Q: What does PBEsol on HSE06 geometries give for a N vacancy in w-aluminum nitride (charge +2, spin 1/2, about C3v symmetry, nucleus: Al with 4 N at 1.87 to 1.92 Å, 2.97 Å from the atom with the most spin, mean of 6 alike) (remark: the sign means little, as η is near 1)?
A: The e²qQ/h of ²⁷Al is 3.10 MHz.

Q: What does DD-PBE0 on HSE06 geometries give for the vacancy–Si complex (V_Al–Si_Al) in alpha-aluminum oxide (space group R3̄c, No. 167) (charge +1, spin 3/2, about C3 symmetry, nucleus: Al with 6 O at 1.85 to 1.96 Å, 4.0 Å from the atom with the most spin, mean of 3 alike) (remark: the ground state is unsure)?
A: The e²qQ/h of ²⁷Al is 3.13 MHz and the Voronoi atomic spin population ρ is 0.006 electrons.